First-principles data

AlNi$_{2}$Pd in #123 / WC / net magnetization 0.16 μB per atom